DFT results

## monoclinic HfO2 (space group P21/c), Nb on Hf's site, charge 0, spin 1/2, about C1 symmetry, nucleus: Nb with 7 O at 2.00 to 2.26 Å, part of the defect and with the most spin
PBEsol on HSE06 geometries results
remark: not checked against measurements
eQV_zz/h of the ⁹³Nb nucleus: 110 MHz